Crystal & Symmetry & Case & Theory & Result \\
\hline
MgSe3Zn2 & Cc & - & DFT-r2SCAN & strongest Raman line 82 cm-1; strongest Raman line percent of area 18; strongest Raman line efficiency 18 ×10⁻⁹ per cm per sr; total Raman efficiency 96 ×10⁻⁹ per cm per sr; mean electronic permittivity 5.56 \\
V6Si5 & Ibam & V 2p core level, reference: vanadium, in space group 229 & DFT-r2SCAN & binding energy from the Fermi level 512.57 eV; binding energy shift 0.47 eV; initial state part of the shift 0.45 eV; screening part of the shift 0.02 eV \\